Relaxed structures from a DFT study of interstitial H near the interface of HfO2 on Ge(001)

They can include metastable forms and reference structures, such as a clean host or a free molecule. Learned potentials proposed many of the starting structures, and made any amorphous part.

A periodic cell (Ge176H9Hf74O172, charge -1), relaxed in HSE06:
431
Lattice="11.3521 11.3521 0 -11.3521 11.3521 0 -0.0988 -0.4446 27.7928" pbc="T T T"
Ge -0.265 20.161 0.422
Ge 0.403 2.477 0.527
Ge 5.947 7.938 0.496
Ge -5.527 7.953 0.517
Ge -0.259 8.743 0.464
Ge 0.311 13.684 0.492
Ge -3.136 16.845 0.54
Ge -3.252 5.525 0.59
Ge -2.573 11.244 0.625
Ge -8.67 11.405 0.622
Ge 3.349 4.997 0.682
Ge 2.645 11.311 0.672
Ge 8.778 11.309 0.706
Ge -6.205 14.595 0.681
Ge 5.084 14.568 0.675
Ge 3.264 16.308 0.673
Ge -1.545 7.012 1.697
Ge -4.269 9.768 1.712
Ge -1.49 18.375 1.66
Ge 7.11 9.781 1.75
Ge 4.265 6.894 1.944
Ge -7.127 12.73 1.941
Ge 4.19 12.69 1.94
Ge 1.425 15.368 1.929
Ge 4.173 18.226 1.94
Ge 1.506 4.099 1.986
Ge 1.288 9.837 2.027
Ge 1.295 21.265 1.966
Ge -1.245 1.4 2.078
Ge -1.314 12.691 2.07
Ge 6.893 15.437 2.079
Ge -4.401 15.481 2.067
Ge -0.048 16.936 3.149
Ge -0.061 5.599 3.169
Ge -5.672 11.215 3.203
Ge 5.675 11.22 3.214
Ge -2.883 8.403 3.263
Ge 2.804 8.379 3.281
Ge -2.829 19.747 3.254
Ge 2.762 19.76 3.26
Ge -2.863 14.088 3.356
Ge 8.494 14.1 3.358
Ge -0.014 11.238 3.525
Ge -11.329 11.261 3.525
Ge -8.539 14.02 3.472
Ge 2.766 13.999 3.452
Ge 5.596 16.948 3.481
Ge -5.696 16.952 3.493
Ge -1.444 4.225 4.713
Ge 1.369 6.958 4.67
Ge -7.119 9.83 4.669
Ge 4.243 9.834 4.683
Ge -4.273 12.608 4.701
Ge 7.086 12.61 4.7
Ge -1.438 15.571 4.702
Ge 1.354 18.318 4.662
Ge -4.288 7.041 4.774
Ge 7.111 7.052 4.781
Ge -1.5 9.789 4.774
Ge -7.125 15.487 4.822
Ge 4.181 15.475 4.813
Ge -1.465 21.149 4.766
Ge 1.399 12.65 4.912
Ge -9.922 12.662 4.917
Ge 2.776 5.572 6.139
Ge -0.025 8.379 6.123
Ge 5.671 14.054 6.138
Ge 2.762 16.942 6.149
Ge -0.023 19.724 6.143
Ge -0.044 2.787 6.179
Ge -2.856 5.623 6.167
Ge -5.721 8.454 6.167
Ge 5.658 8.457 6.155
Ge -8.47 11.214 6.222
Ge -2.886 11.246 6.171
Ge 2.867 11.219 6.212
Ge 8.485 11.243 6.154
Ge -5.663 14.05 6.151
Ge -0.045 14.15 6.191
Ge -2.831 16.968 6.178
Ge -4.282 4.161 7.545
Ge 4.199 7.013 7.52
Ge -1.465 1.336 7.565
Ge 1.391 4.186 7.585
Ge -1.426 7.013 7.593
Ge 1.387 9.796 7.552
Ge -4.289 9.855 7.596
Ge 7.08 9.868 7.579
Ge -7.054 12.668 7.617
Ge -1.47 12.695 7.57
Ge 4.278 12.676 7.606
Ge -4.266 15.511 7.551
Ge 1.382 15.562 7.613
Ge -1.425 18.366 7.629
Ge 4.186 18.366 7.557
Ge 1.4 21.14 7.569
Ge 5.625 5.591 8.923
Ge -0.026 11.254 8.946
Ge -0.028 -0.112 8.953
Ge -2.85 2.783 8.987
Ge 2.839 2.765 8.97
Ge -5.729 5.586 8.95
Ge -0.007 5.6 8.995
Ge -8.564 8.401 9.035
Ge 2.791 8.391 8.974
Ge -2.822 8.476 8.999
Ge 8.506 8.481 9.01
Ge 5.69 11.258 9.013
Ge -2.843 14.142 9.004
Ge 2.834 14.132 8.985
Ge -5.651 11.261 9.052
Ge -0.015 16.962 9.062
Ge 1.408 1.313 10.319
Ge -4.28 7.024 10.309
Ge 7.022 7.048 10.312
Ge 4.213 9.83 10.333
Ge 1.412 12.667 10.325
Ge -1.391 4.178 10.399
Ge 4.218 4.219 10.408
Ge 1.363 7.02 10.432
Ge -7.12 9.835 10.399
Ge -4.206 12.701 10.431
Ge 7.1 12.714 10.396
Ge 4.219 15.57 10.45
Ge -1.371 9.852 10.468
Ge 9.939 9.879 10.482
Ge -1.419 15.533 10.46
Ge 1.358 18.39 10.519
Ge -2.815 5.684 11.717
Ge 2.762 11.195 11.715
Ge -2.877 17.078 11.731
Ge 0.044 2.705 11.774
Ge -5.687 8.397 11.764
Ge 5.553 8.374 11.756
Ge -8.553 11.279 11.764
Ge -5.679 14.13 11.756
Ge 0.044 14.051 11.808
Ge 5.661 14.097 11.803
Ge 2.751 5.606 11.858
Ge 0.104 8.501 11.944
Ge -2.722 11.358 11.885
Ge 8.543 11.373 11.863
Ge 2.752 16.949 11.928
Ge -0.021 19.837 12.005
Ge 6.952 9.945 13.026
Ge -4.096 4.11 13.073
Ge -4.273 9.933 13.082
Ge -7.155 12.749 13.127
Ge 4.11 12.691 13.081
Ge -4.187 15.531 13.067
Ge -1.338 1.401 13.336
Ge 1.343 4.16 13.269
Ge -7.129 7.036 13.261
Ge -1.394 7.029 13.261
Ge 4.071 7.064 13.302
Ge 1.297 15.508 13.32
Ge -9.874 9.949 13.361
Ge 1.233 10.205 13.375
Ge -1.313 12.763 13.419
Ge -1.533 18.404 13.369
Ge -5.412 5.683 14.297
Ge 5.759 5.653 14.348
Ge -5.804 11.239 14.428
Ge 5.43 11.201 14.437
Ge -2.268 3.332 14.53
Ge -0.538 5.111 14.483
Ge -3.064 8.385 14.505
Ge 8.019 8.402 14.527
Ge -2.384 14.705 14.482
Ge -0.617 16.457 14.514
Ge 2.962 8.92 14.601
Ge 2.683 13.929 14.633
Ge 2.673 2.584 14.653
O -4.452 7.209 14.698
O 6.678 7.188 14.704
Ge -8.089 8.837 14.651
Ge 0.277 0.225 14.81
O -6.959 10.132 15.22
O 4.304 10.044 15.269
Ge 0.017 11.999 15.394
O 1.526 1.401 15.46
H -5.016 11.937 15.547
H 6.248 11.899 15.535
O 1.738 12.687 15.605
O 3.802 14.516 15.79
H -0.074 5.348 15.905
H -0.17 16.744 15.942
O -5.395 5.239 16.013
O -0.128 10.409 16.061
O -7.796 14.146 16.142
O -3.08 14.541 16.073
O -5.575 16.608 16.087
O -2.726 3.045 16.207
O -8.572 8.445 16.238
O 2.51 8.482 16.232
O -3.189 8.819 16.233
O 7.557 8.949 16.155
O 2.997 5.56 16.326
O 10.876 11.051 16.267
O 3.16 17.108 16.341
O -0.662 13.079 16.61
O -2.773 5.932 16.695
O -2.954 17.435 16.69
Hf -4.619 7.125 16.84
Hf 6.526 7.194 16.883
O -0.008 7.768 17.011
O -6.083 8.298 17.109
Hf -3.841 4.19 17.442
Hf 1.901 6.839 17.406
O 4.823 7.994 17.363
O -9.199 10.673 17.429
O 4.29 12.073 17.42
Hf 4.067 15.754 17.407
O 0.457 19.458 17.438
Hf 4.059 9.81 17.549
O -6.931 11.918 17.517
O -3.262 11.86 17.459
O 5.793 14.414 17.489
Hf -3.885 15.653 17.487
Hf 2.119 18.345 17.538
Hf 3.986 4.359 17.558
O 2.096 10.675 17.634
O 8.122 11.896 17.56
O -5.601 14.447 17.615
O -1.654 20.255 17.573
Hf -8.83 12.641 17.659
Hf -7.253 9.767 17.81
Hf 2.468 12.616 17.849
O 0.34 5.558 17.912
Hf 0.362 9.582 17.89
O 6.029 10.397 17.866
O 2.24 14.636 17.919
O 0.317 17.102 17.905
Hf 0.19 21.376 17.949
Hf -1.421 18.301 18.006
O 2.205 3.283 18.139
Hf -3.176 9.865 18.087
Hf 8.057 9.885 18.09
Hf 6.225 12.525 18.05
Hf -5.055 12.554 18.103
Hf -1.424 6.615 18.203
O -5.45 5.706 18.341
Hf -1.573 12.861 18.331
O -5.091 10.367 18.401
O -3.565 7.733 18.532
O -1.306 10.786 18.514
O -5.393 17.011 18.452
O 0.452 1.054 18.566
Hf -1.664 1.517 18.608
O 7.606 7.817 18.561
O -8.447 8.324 18.841
O -3.312 14.038 18.85
O -0.912 3.413 18.918
O 2.886 5.659 18.876
O 1.904 8.296 18.881
H 0.595 12.582 18.868
O 7.951 14.069 18.926
O -0.84 14.774 18.904
O 2.87 16.893 18.873
O -3.007 5.226 18.978
O -2.807 16.649 18.994
O -1.152 8.434 19.111
O 9.839 10.818 19.128
Hf 0.954 15.629 19.113
Hf 0.885 4.203 19.314
O 3.987 9.888 19.606
O -10.33 10.104 19.834
O -7.114 10.154 19.849
O -8.458 12.494 19.751
Hf -4.502 6.483 19.935
O 5.689 12.265 19.93
O 2.815 12.47 19.869
O 4.275 15.047 19.945
O -7.114 15.051 19.933
O -1.127 18.523 19.937
O 0.667 10.306 20.017
O -5.376 12.405 20.04
Hf -4.451 17.854 19.974
O -3.237 10.132 20.135
O 7.539 10.287 20.067
O -1.015 5.861 20.164
Hf -2.301 15.213 20.384
Hf -2.279 3.987 20.473
O -1.22 12.74 20.544
O -5.273 8.216 20.57
O 5.984 8.178 20.613
Hf -10.302 12.079 20.582
O -1.635 1.598 20.654
Hf 2.401 9.099 20.729
Hf -1.333 9.74 20.658
O 1.232 14.372 20.725
Hf 3.458 5.409 20.841
Hf -8.674 9.133 20.756
Hf -5.238 10.317 20.804
Hf 5.634 10.258 20.784
Hf 3.42 16.74 20.838
O 1.11 2.746 20.855
Hf 0.999 12.332 20.911
Hf -6.917 13.364 20.934
O 1.255 16.942 20.874
O 1.333 5.307 21.012
Hf 4.408 13.415 21
Hf 9.185 10.744 21.151
O -3.468 5.464 21.338
O 3.304 7.345 21.344
O -3.549 16.605 21.275
O -5.956 5.764 21.424
O 3.408 18.663 21.351
O 5.382 5.799 21.495
O -0.889 15.995 21.548
Hf -0.344 18.184 21.68
O -1.918 8.208 21.877
O -0.9 4.001 22.021
Hf -0.46 6.529 21.99
O 0.715 8.269 21.965
O -9.314 10.877 22.004
O -1.97 20.337 21.967
O -3.351 3.113 22.105
O 4.071 9.539 22.097
O 1.865 10.803 22.124
O -3.086 14.314 22.12
O 0.916 19.73 22.082
O -0.417 -0.002 22.17
O -7.216 9.489 22.251
O -0.727 10.832 22.314
Hf 5.099 7.727 22.421
Hf -6.188 7.756 22.417
O -3.458 11.492 22.375
O -6.04 11.672 22.363
O 5.263 11.722 22.371
O 3.039 13.104 22.43
O 8.163 11.746 22.541
Hf -1.946 12.659 22.467
O -8.171 13.178 22.536
O -5.928 14.423 22.505
Hf 0.812 15.368 22.491
O 2.854 15.816 22.55
Hf 1.108 3.83 22.626
O 3.128 4.425 22.588
O 5.209 14.541 22.622
Hf -4.632 4.542 22.752
O -4.634 9.224 22.788
O 6.626 9.342 22.768
O 0.239 13.306 22.838
Hf -4.541 15.808 22.813
Hf -1.732 2.04 22.879
O -1.842 18.054 23.06
O 6.816 6.744 23.334
Hf 0.554 21.27 23.329
O -4.637 6.681 23.396
Hf -7.782 11.243 23.373
Hf 3.453 11.257 23.435
O 0.28 2.158 23.55
O 0.725 5.69 23.513
O -1.836 6.33 23.503
Hf 0.555 9.697 23.48
Hf 8.353 8.333 23.598
O 0.413 17.126 23.608
Hf -3.001 8.138 23.694
Hf 6.63 11.188 23.919
Hf -4.681 11.177 23.965
Hf -7.415 14.566 23.976
Hf 3.616 14.592 23.991
O -6.784 7.497 24.345
O 2.409 9.669 24.298
O -9.015 9.843 24.322
O 4.675 7.475 24.387
O -1.031 20.481 24.415
O -1.996 3.417 24.505
O -1.05 8.931 24.483
O -1.142 14.885 24.522
O 1.603 15.019 24.538
O -1.719 12.414 24.557
O -3.48 15.818 24.582
O -6.072 16.039 24.617
O 1.96 3.687 24.679
O -4.17 4.604 24.748
O 4.857 10.487 24.744
O 9.324 12.362 24.699
Hf -1.625 16.914 24.699
O -6.441 10.458 24.761
O 2.706 12.751 24.816
O -4.315 12.989 24.825
O -3.324 9.926 24.864
O 7.947 9.956 24.929
Hf 0.592 13.183 24.894
O 4.591 16.098 24.904
O 0.322 11.119 25.011
O -8.196 12.767 24.955
O 6.672 12.934 24.979
O -11.06 11.254 25.096
Hf -2.147 5.365 25.209
Hf 1.161 1.729 25.31
Hf -5.412 6.265 25.313
Hf 6.251 6.38 25.281
O -3.089 18.367 25.342
Hf 1.405 5.651 25.472
O -3.34 7.029 25.512
Hf -2.725 13.999 25.533
Hf 1.45 17.061 25.46
Hf 3.646 8.792 25.627
Hf -7.741 8.862 25.579
Hf -1.589 10.605 25.599
Hf 9.75 10.637 25.61
O 2.199 7.412 25.744
Hf 8.249 13.679 25.806
O 2.19 18.823 25.76
O -0.41 5.663 26.156
O -0.337 17.212 26.182
O -0.163 2.484 26.694
O -6.19 7.797 26.684
O 5.333 7.827 26.652
O -0.397 13.57 26.669
O 2.628 4.865 26.9
O -2.763 11.761 26.946
O 2.456 16.135 26.918
H 0.344 19.395 26.911
O -2.824 4.096 27.009
H 0.384 7.895 26.994
O 8.527 11.918 27.067
H 5.473 13.747 27.058
H -5.852 13.774 27.056
O -2.756 15.258 27.116
O 3.311 9.842 27.298
O -8.03 9.926 27.26
O -1.435 9.656 27.579
O 9.872 9.749 27.593
O -9.803 12.231 27.606
O -4.551 17.423 27.561
O -4.717 6.042 27.655
O 1.42 12.043 27.735
